{"compound": "reaction MoO2(acac)2(g) + 2 N2H4(g) → Mo(s) + 4 HCN(g) + 6 CO(g) + 9 H2(g)", "system": "acac: acetylacetonate", "method": "rev-vdW-DF2", "remark": "this method missed its lab check, putting depositions too far uphill", "reaction energy (electronic) [eV]": 15.29, "reaction free energy at 200 °C with each gas at 1 bar [eV]": 1.89, "reaction free energy at 300 °C with each gas at 1 bar [eV]": -0.37, "reaction free energy at 400 °C with each gas at 1 bar [eV]": -2.64}
{"compound": "reaction RuH2(PF3)4(g) + 4 O3(g) → Ru(s) + 4 POF3(g) + H2(g) + 4 O2(g)", "method": "RPBE//rev-vdW-DF2", "remark": "this method missed its lab check, putting depositions too far uphill", "reaction energy (electronic) [eV]": -14.55, "reaction free energy at 200 °C with each gas at 1 bar [eV]": -17.06, "reaction free energy at 300 °C with each gas at 1 bar [eV]": -17.58, "reaction free energy at 400 °C with each gas at 1 bar [eV]": -18.08}